Calculated properties

dissociation of adsorbed NH3 into adsorbed NH2 and H on Ru(10-15) / harmonic transition-state theory on RPBE//rev-vdW-DF2 / log10 of the forward rate constant in s⁻¹ (200 °C) 3.9 / log10 of the forward rate constant in s⁻¹ (300 °C) 5.3 / log10 of the forward rate constant in s⁻¹ (400 °C) 6.4 / log10 of the backward rate constant in s⁻¹ (300 °C, per site at unit coverages) 0.5 / log10 of the reaction probability per collision from the gas (300 °C) -3.1
the reaction MoF2* → MoF* + F* on Mo(110) precovered with 10.7 C per nm², 1.12 nm² cell / harmonic transition-state theory on rev-vdW-DF2 (remark: this method missed its lab check on clean surfaces' barriers; the surface itself rearranges; the layer rearranges into a higher form than its reference, and a lower one may exist; the layer has a lower arrangement that the search missed; may include a further rebuilding of the surface; the saddle is mainly another motion than the bond's breaking) / log10 of the forward rate constant in s⁻¹ (200 °C) 6.6 / log10 of the forward rate constant in s⁻¹ (300 °C) 7.7 / log10 of the forward rate constant in s⁻¹ (400 °C) 8.5
dissociation of adsorbed CNH2 into adsorbed NH2 and adsorbed C on the Si-terminated (112) surface of tetragonal MoSi2 / harmonic transition-state theory on optB88-vdW//rev-vdW-DF2 (remark: the same calculation in rev-vdW-DF2 missed its lab check on barriers) / log10 of the forward rate constant in s⁻¹ (200 °C) 1.8 / log10 of the forward rate constant in s⁻¹ (300 °C) 3.6 / log10 of the forward rate constant in s⁻¹ (400 °C) 5.0
dissociation of adsorbed CH3CH2C into adsorbed CH3CHC and H on Rh(211) / harmonic transition-state theory on r²SCAN+rVV10//rev-vdW-DF2 (remark: the same calculation in rev-vdW-DF2 missed its lab check on barriers; the slab's lower magnetic state isn't used) / log10 of the forward rate constant in s⁻¹ (200 °C) 8.0 / log10 of the forward rate constant in s⁻¹ (300 °C) 8.8 / log10 of the forward rate constant in s⁻¹ (400 °C) 9.4 / log10 of the backward rate constant in s⁻¹ (300 °C, per site at unit coverages) 5.5
dissociation of adsorbed SiH3OH into SiH2OH* and H* on Si-terminated Mo3Si(110) / harmonic transition-state theory on rev-vdW-DF2 (remark: this method missed its lab check on barriers; no saddle was found on the path) / log10 of the forward rate constant in s⁻¹ (200 °C) 11.4 / log10 of the forward rate constant in s⁻¹ (300 °C) 11.8 / log10 of the forward rate constant in s⁻¹ (400 °C) 12.1 / log10 of the backward rate constant in s⁻¹ (300 °C, per site at unit coverages) 13.1 / log10 of the reaction probability per collision from the gas (300 °C) 0.0
reaction Al(CH3CH(CH2)CH3)2(dmap)* → Al(CH3CH(CH2)CH3)2* + dmap* on Al/Ni-terminated NiAl(110), dmap: 1-dimethylamino-2-propoxide / harmonic transition-state theory on RPBE//rev-vdW-DF2 (remark: only an estimate, as no saddle converged; the reactant is unbound in this method, so this means little) / log10 of the forward rate constant in s⁻¹ (200 °C) 5.2 / log10 of the forward rate constant in s⁻¹ (300 °C) 6.6 / log10 of the forward rate constant in s⁻¹ (400 °C) 7.6
CH3C(CH2)OH* → CH3C(CH)OH* + H* on Co/Si-terminated CoSi2(110) / harmonic transition-state theory on optB88-vdW//rev-vdW-DF2 (remark: the same calculation in rev-vdW-DF2 missed its lab check on barriers) / log10 of the forward rate constant in s⁻¹ (200 °C) 4.1 / log10 of the forward rate constant in s⁻¹ (300 °C) 6.0 / log10 of the forward rate constant in s⁻¹ (400 °C) 7.2 / log10 of the backward rate constant in s⁻¹ (300 °C, per site at unit coverages) 6.7 / log10 of the reaction probability per collision from the gas (300 °C) -0.8
ALD surface step Ti(N(CH3)2)* → Ti* + N(CH3)2* on the Si/Ti-terminated Ti5Si3(0001) slab / harmonic transition-state theory on r²SCAN+rVV10//rev-vdW-DF2 (remark: the same calculation in rev-vdW-DF2 missed its lab check on barriers; run without spin, with rev-vdW-DF2's change with spin added; the program warned about an electronic state) / log10 of the forward rate constant in s⁻¹ (200 °C) 4.8 / log10 of the forward rate constant in s⁻¹ (300 °C) 6.2 / log10 of the forward rate constant in s⁻¹ (400 °C) 7.2 / log10 of the backward rate constant in s⁻¹ (300 °C, per site at unit coverages) 6.3
CH3I* -> CH3* + I* on IrSi(011) with Si termination, in the b < a < c setting / harmonic transition-state theory on rev-vdW-DF2 (remark: this method missed its lab check on barriers) / log10 of the forward rate constant in s⁻¹ (200 °C) 6.9 / log10 of the forward rate constant in s⁻¹ (300 °C) 7.8 / log10 of the forward rate constant in s⁻¹ (400 °C) 8.5 / log10 of the backward rate constant in s⁻¹ (300 °C, per site at unit coverages) -6.6 / log10 of the reaction probability per collision from the gas (300 °C) -2.1
elementary step Al(CH3)2Cl2* + Ti(CH3)Cl2* → Ti(CH3)2Cl2* + Al(CH3)Cl2* on Al-terminated Al3Ti(110) / harmonic transition-state theory on rev-vdW-DF2 (remark: this method missed its lab check on barriers; close to its periodic image, so may depend on the cell's size; only an estimate, as no saddle converged) / log10 of the forward rate constant in s⁻¹ (200 °C, per site at unit coverages) 3.5 / log10 of the forward rate constant in s⁻¹ (300 °C, per site at unit coverages) 4.8 / log10 of the forward rate constant in s⁻¹ (400 °C, per site at unit coverages) 5.8 / log10 of the backward rate constant in s⁻¹ (300 °C, per site at unit coverages) 0.5
reaction of adsorbed Mo(NH2)I2 to form adsorbed Mo(HI)(NH)I at the molybdenum/nitrogen-terminated (001) face of beta-phase Mo2N / harmonic transition-state theory on r²SCAN+rVV10//rev-vdW-DF2 (remark: the same calculation in rev-vdW-DF2 missed its lab check on barriers; the program warned about an electronic state; the barrier may be far too high, as the path may not begin at the reactant's lowest pose; only an estimate, as no saddle converged) / log10 of the forward rate constant in s⁻¹ (200 °C) -15.9 / log10 of the forward rate constant in s⁻¹ (300 °C) -10.6 / log10 of the forward rate constant in s⁻¹ (400 °C) -6.9 / log10 of the backward rate constant in s⁻¹ (300 °C) 8.3
the reaction Ir(acac)3* + O* → Ir(acac)2* + CH3C(O)2CHC(CH3)O* on Ir(211), acac: acetylacetonate / harmonic transition-state theory on rev-vdW-DF2 (remark: this method missed its lab check on barriers; the path may rise further; only an estimate, as no saddle converged; further bonds break past the saddle) / log10 of the forward rate constant in s⁻¹ (200 °C, per site at unit coverages) -11.6 / log10 of the forward rate constant in s⁻¹ (300 °C, per site at unit coverages) -7.4 / log10 of the forward rate constant in s⁻¹ (400 °C, per site at unit coverages) -4.5 / log10 of the backward rate constant in s⁻¹ (300 °C, per site at unit coverages) -26.5
CH3N(CH)CHCN(CH2)CH3* + O* → CH3N(C)CHCN(CH2)CH3* + OH* step on the (0001) surface of Co / harmonic transition-state theory on optB88-vdW//rev-vdW-DF2 (remark: the same calculation in rev-vdW-DF2 missed its lab check on barriers; close to its periodic image, so may depend on the cell's size) / log10 of the forward rate constant in s⁻¹ (200 °C, per site at unit coverages) 0.4 / log10 of the forward rate constant in s⁻¹ (300 °C, per site at unit coverages) 2.6 / log10 of the forward rate constant in s⁻¹ (400 °C, per site at unit coverages) 4.2 / log10 of the backward rate constant in s⁻¹ (300 °C, per site at unit coverages) 1.3